Simulation summary

clean (110) surface of tantalum, C atom (in C6H18N3Ti; bonded to 3 H and N; C-N 1.47 Å; one of 5 alike) of the adsorbed product of the step Ti(NMe2)4 → Ti(NMe2)3* + NMe2*, coverage 0.81 per nm²
functional: RPBE ΔSCF on r2SCAN+rVV10 geometries
remark: its lab check passed, but had no case like this; the product may have lower forms
C 1s BE (vs. EF, one-point calibration to experiment): 285.58 eV

clean GaN(10-10), C atom (bonded to O and Co, and to N of the surface) of intact adsorbed CoCp(CO)2, coverage 1.01 per nm²
functional: HSE06 ΔSCF on r2SCAN+rVV10 geometries
remark: its lab check passed, but had no case like this; less sure, as electrons probably drifted into a level that the hole pulls down
binding energy Eb of the carbon 1s level with respect to the vacuum level of the surface without adsorbates (calibrated to one measured line): 292.14 eV

clean p(2×2)-reconstructed Si0.5Ge0.5(100) surface with asymmetric dimers, C atom (in C2H5; bonded to 3 H and C) of reacted ZnEt2 (split into C2H5Zn (on Ge) and C2H5 (on Si)), coverage 0.82 per nm²
functional: r2SCAN ΔSCF on r2SCAN+rVV10 geometries
remark: its lab check passed, but had no case like this; one random arrangement of the alloy; other products may be lower
binding energy Eb of the carbon 1s level with respect to the vacuum level of the surface without adsorbates (calibrated to one measured line): 289.40 eV

a-HfO2 (6.7 OH/nm²), C atom (in C4H13HfN2O; bonded to 3 H and N; one of 4 alike) of the adsorbed product of the step O-Hf(NMe2)3* + H2O → O-Hf(NMe2)2(OH)* + HNMe2 (earlier: Hf(NMe2)4 binds at O-H and loses NMe2 as HNMe2), coverage 0.84 per nm²
functional: HSE06 ΔSCF on r2SCAN+rVV10 geometries
remark: its lab check passed, but had no case like this; one small patch, and a learned potential made the glass; the product may have lower forms
binding energy Eb of the carbon 1s level with respect to the vacuum level of the surface without adsorbates (calibrated to one measured line): 290.05 eV

Ir(111), with a quarter layer of O in fcc hollows (2×2), C atom (in CO; bonded to O, and to Ir of the surface) of reacted Cr(CO)6 (split into C4CrO4 (on Ir), CO2 (with O from the slab, with no bond to the surface) and CO (on Ir)), coverage 0.98 per nm²
functional: r2SCAN ΔSCF on r2SCAN+rVV10 geometries
remark: its lab check passed, but had no case like this; other products may be lower
C 1s BE (vs. EF, one-point calibration to experiment): 286.12 eV

clean (0001) surface of ruthenium, C atom (bonded to 3 H and C) of intact adsorbed Si(nPr)(OMe)3, coverage 0.63 per nm²
functional: PBEsol ΔSCF on r2SCAN+rVV10 geometries
remark: its lab check passed, but had no case like this
C 1s BE (vs. EF, one-point calibration to experiment): 284.38 eV

pristine CoSi2(111) terminated by a complete Si–Co–Si triple layer, C atom (bonded to 3 H and C; one of 3 alike) of intact adsorbed tBuOH, coverage 0.91 per nm²
functional: RPBE ΔSCF on r2SCAN+rVV10 geometries
remark: its lab check passed, but had no case like this; the hole is probably overscreened in this small cell
C 1s BE (vs. EF, one-point calibration to experiment): 285.18 eV

dehydrated a-SiO2 (strained, exposed Si sites, 1.4 free OH nm⁻²), C atom (bonded to 3 H and C; 3.8 Å above the adsorbate-free surface's top heavy atom; one of 2 alike) of intact adsorbed SiH2(NEt2)2, coverage 0.69 per nm²
functional: HSE06 ΔSCF on r2SCAN+rVV10 geometries
remark: its lab check passed, but had no case like this; one small patch, and a learned potential made the glass; the surface is metastable, as it has a lower form; at best metastable, as a reacted form is lower
binding energy Eb of the carbon 1s level with respect to the vacuum level of the surface without adsorbates (calibrated to one measured line): 291.29 eV

hydroxyl-terminated α-Al2O3(0001) at a bridging OH coverage of 15.3 nm⁻², C atom (bonded to 3 H and O; one of 4 alike) of intact adsorbed Ti(OMe)4, coverage 0.73 per nm²
functional: HSE06 ΔSCF on r2SCAN+rVV10 geometries
remark: its lab check passed, but had no case like this
binding energy Eb of the carbon 1s level with respect to the vacuum level of the surface without adsorbates (calibrated to one measured line): 291.07 eV

bare TiO2 anatase (101) surface, C atom (bonded to 2 H and 2 C; one of 2 alike) of intact adsorbed BuSH, coverage 0.86 per nm²
functional: PBEsol ΔSCF on r2SCAN+rVV10 geometries
remark: its lab check passed, but had no case like this
binding energy Eb of the carbon 1s level with respect to the vacuum level of the surface without adsorbates (calibrated to one measured line): 290.19 eV

clean (110) surface of copper, C atom (in CH3; bonded to 3 H, and to 2 Cu of the surface) of the adsorbed product of the step AlMe3 → AlMe2* + Me*, coverage 0.93 per nm²
functional: PBEsol ΔSCF on r2SCAN+rVV10 geometries
remark: its lab check passed, but had no case like this; the product may have lower forms
C 1s BE (vs. EF, one-point calibration to experiment): 283.59 eV

bare AlN(10-10), C atom (in C6H14N; bonded to 3 H and C; C-C 1.53 Å; one of 2 alike) of the adsorbed product of the step SiH3(NiPr2) → SiH3* + NiPr2*, coverage 1.08 per nm²
functional: PBEsol ΔSCF on r2SCAN+rVV10 geometries
remark: its lab check passed, but had no case like this; the product may have lower forms
binding energy Eb of the carbon 1s level with respect to the vacuum level of the surface without adsorbates (calibrated to one measured line): 290.01 eV

(2×1)-reconstructed Si(100) surface with each dimer atom capped by one H, C atom (in C5H7NiO2; bonded to H and 2 C) of the adsorbed product of the step Si-H* + Ni(acac)2 → Si-Ni(acac)* + Hacac, coverage 0.85 per nm²
functional: HSE06 ΔSCF on r2SCAN+rVV10 geometries
remark: its lab check passed, but had no case like this; the product may have lower forms
binding energy Eb of the carbon 1s level with respect to the vacuum level of the surface without adsorbates (calibrated to one measured line): 288.46 eV

clean GaAs(110), C atom (bonded to 3 H and C; 2.7 Å above the adsorbate-free surface's top heavy atom) of intact adsorbed AlEt3, coverage 0.74 per nm²
functional: PBEsol ΔSCF on r2SCAN+rVV10 geometries
remark: its lab check passed, but had no case like this; partly dissociated, with a bond stretched by over 18%
binding energy Eb of the carbon 1s level with respect to the vacuum level of the surface without adsorbates (calibrated to one measured line): 289.91 eV

ZrO2(-111) (monoclinic, clean surface), C atom (in C2H5; bonded to 3 H and C, and to Zr of the surface) of the adsorbed product of the step ZnEt* → Zn* + Et* (earlier: ZnEt2 dissociates at its bond to Et), coverage 0.75 per nm²
functional: PBEsol ΔSCF on r2SCAN+rVV10 geometries
remark: its lab check passed, but had no case like this; the product may have lower forms
binding energy Eb of the carbon 1s level with respect to the vacuum level of the surface without adsorbates (calibrated to one measured line): 289.54 eV

β-Si3N4(0001) with 6.0 NH2 and 6.0 NH per nm², C atom (in a molecule with no bond to the surface; bonded to 3 H and C; one of 9 alike) of intact adsorbed Ta(NtBu)(NEt2)3, coverage 0.67 per nm²
functional: PBEsol ΔSCF on r2SCAN+rVV10 geometries
remark: its lab check passed, but had no case like this
binding energy Eb of the carbon 1s level with respect to the vacuum level of the surface without adsorbates (calibrated to one measured line): 289.10 eV

bare diamond(100), with symmetric dimers (2×1), surface C atom (bonded to 3 C, and to C of the adsorbate; 0.1 Å above the adsorbate-free surface's top heavy atom; one of 3 alike) beside intact adsorbed acetylacetone (enol), coverage 0.99 per nm²
functional: r2SCAN ΔSCF on r2SCAN+rVV10 geometries
remark: at best metastable, as a reacted form is lower
binding energy Eb of the carbon 1s level with respect to the vacuum level of the surface without adsorbates (calibrated to one measured line): 290.39 eV
binding energy offset of the carbon 1s photoemission peak from the substrate's own peak: -0.56 eV
initial-state component of the C 1s binding energy shift with respect to the substrate line: -0.47 eV
C 1s core-level shift from the substrate line (final-state part only): -0.09 eV

bare MgO(100), C atom (bonded to 2 H, O and C; one of 4 alike) of intact adsorbed Si(OEt)4, coverage 0.71 per nm²
functional: HSE06 ΔSCF on r2SCAN+rVV10 geometries
remark: its lab check passed, but had no case like this
binding energy Eb of the carbon 1s level with respect to the vacuum level of the surface without adsorbates (calibrated to one measured line): 291.00 eV

clean (110) surface of tungsten, C atom (bonded to 3 H and C; one of 2 alike) of intact adsorbed AlMe2(OiPr), coverage 0.88 per nm²
functional: RPBE ΔSCF on r2SCAN+rVV10 geometries
remark: its lab check passed, but had no case like this; at best metastable, as a reacted form is lower
C 1s BE (vs. EF, one-point calibration to experiment): 284.81 eV

bare Mo(110), C atom (bonded to H, 2 C and Mg, and to Mo of the surface; one of 2 alike) of intact adsorbed MgCp2, coverage 0.89 per nm²
functional: r2SCAN ΔSCF on r2SCAN+rVV10 geometries
remark: its lab check passed, but had no case like this; partly dissociated, with a bond stretched by over 18%
C 1s BE (vs. EF, one-point calibration to experiment): 284.27 eV

clean (111) surface of aluminum, C atom (in CH2; bonded to 2 H, and to 2 Al of the surface) of the adsorbed product of the step Me* → CH2* + H* (earlier: Me is adsorbed alone), coverage 0.91 per nm²
functional: r2SCAN ΔSCF on r2SCAN+rVV10 geometries
remark: its lab check passed, but had no case like this; the product may have lower forms
C 1s BE (vs. EF, one-point calibration to experiment): 282.46 eV

adsorbate-free 4H-SiC(11-20) surface, C atom (in CH3In; bonded to 3 H and In) of reacted InMe3 (split into CH3In (on C and Si), CH3 (on Si) and CH3 (on C)), coverage 0.93 per nm²
functional: r2SCAN ΔSCF on r2SCAN+rVV10 geometries
remark: its lab check passed, but had no case like this; other products may be lower
binding energy Eb of the carbon 1s level with respect to the vacuum level of the surface without adsorbates (calibrated to one measured line): 288.83 eV
binding energy offset of the carbon 1s photoemission peak from the substrate's own peak: 1.02 eV
initial-state component of the C 1s binding energy shift with respect to the substrate line: 0.08 eV
C 1s core-level shift from the substrate line (final-state part only): 0.94 eV

clean TiN(100), C atom (in C4H10O3P; bonded to 3 H and C) of reacted BuPO3H2 (split into C4H10O3P (on Ti) and H (on Ti)), coverage 0.56 per nm²
functional: RPBE ΔSCF on r2SCAN+rVV10 geometries
remark: its lab check passed, but had no case like this; other products may be lower; the hole is probably overscreened in this small cell; a charge-transfer final state, so the main line may lie higher
C 1s BE (vs. EF, one-point calibration to experiment): 286.15 eV

adsorbate-free Ge(100) with buckled Ge-Ge dimers in a p(2×2) arrangement, C atom (in C2H6In; bonded to 3 H and In; one of 2 alike) of the adsorbed product of the step InMe3 → InMe2* + Me*, coverage 0.78 per nm²
functional: r2SCAN ΔSCF on r2SCAN+rVV10 geometries
remark: its lab check passed, but had no case like this; the product may have lower forms
binding energy Eb of the carbon 1s level with respect to the vacuum level of the surface without adsorbates (calibrated to one measured line): 287.90 eV

(111) surface of platinum with 25% of its fcc hollows occupied by oxygen in a 2×2 superstructure, C atom (in C3H9Si; bonded to 3 H and Si; one of 3 alike) of reacted SiMe3Cl (split into C3H9Si (on O) and Cl (on Pt)), coverage 0.94 per nm²
functional: PBEsol ΔSCF on r2SCAN+rVV10 geometries
remark: its lab check passed, but had no case like this; other products may be lower
C 1s BE (vs. EF, one-point calibration to experiment): 283.24 eV

bare θ-TaN(0001), ending in Ta, C atom (in C2H3O; bonded to O and C, and to 3 Ta of the surface) of reacted acetic acid (split into C2H3O (on Ta), O (on Ta) and H (on Ta)), coverage 1.12 per nm²
functional: PBEsol ΔSCF on r2SCAN+rVV10 geometries
remark: its lab check passed, but had no case like this; the surface is metastable, as it has a lower form; other products may be lower
C 1s BE (vs. EF, one-point calibration to experiment): 285.17 eV

wurtzite ZnO(10-10) hydroxylated to 3.0 terminal and 3.0 bridging OH plus 3.0 adsorbed H2O per nm², C atom (in C9H24HfN3; bonded to 2 H, N and C; one of 3 alike) of the adsorbed product of the step O-H* + Hf(NEtMe)4 → O-Hf(NEtMe)3* + HNEtMe, coverage 0.75 per nm²
functional: r2SCAN ΔSCF on r2SCAN+rVV10 geometries
remark: its lab check passed, but had no case like this; the product may have lower forms
binding energy Eb of the carbon 1s level with respect to the vacuum level of the surface without adsorbates (calibrated to one measured line): 290.07 eV

amorphous Ta2O5 with 4.7 OH per nm², C atom (in C6H17HfN2O; bonded to 2 H, N and C; one of 2 alike) of the adsorbed product of the step O-Hf(NEtMe)3* + H2O → O-Hf(NEtMe)2(OH)* + HNEtMe (earlier: Hf(NEtMe)4 binds at O-H and loses NEtMe as HNEtMe), coverage 0.79 per nm²
functional: r2SCAN ΔSCF on r2SCAN+rVV10 geometries
remark: its lab check passed, but had no case like this; one small patch, and a learned potential made the glass; the surface is metastable, as it has a lower form; the product may have lower forms
binding energy Eb of the carbon 1s level with respect to the vacuum level of the surface without adsorbates (calibrated to one measured line): 290.00 eV